Task: estimate the MACE-MPA-0 (machine-learned potential) result for aluminum-site zinc (Zn_Al) in ScGaAlN3 [I4mm, #107] (-2% biaxial strain in the (001) plane, 1/5 doping) (remark: doubtful: it relaxed to a cell whose proportions differ from the given one's by over 8%).
Answer: energy of substitution 2.58 eV

In the lab, bulk AlP (F-43m) shows a smallest direct gap of 3.6 eV (298 K).
Q: What does HSE06 hybrid DFT give for a (10-10)-oriented surface of 2H-AlP (6.7 Å thick)?
A: The calculated direct band gap is 3.008 eV.